DFT results

r²SCAN+rVV10 gives a single Co adatom on Cu(111) with Mg in a quarter of its top layer (remark: the added element's arrangement is assumed) a shortest distance to an Cu atom at the transition state of the lowest-barrier hop of 2.22 Å, a vertical distance above the clean surface's outermost atom at the saddle of the minimum-barrier hop of 1.35 Å, a Bader charge at the transition state of the lowest-barrier hop of -0.24 e and an adatom spin moment magnitude (Hirshfeld) at the lowest-barrier hopping saddle point of 2.10 μB.